Ge2Ga2Bi2SeS (Pm, no. 6) by vdW-DF-cx (remark: doubtful: it includes the strain energy of another functional's geometry) => energy of mixing from GeGaBiSe and GeGaBiS in the P3m1 structure -1.003 meV/atom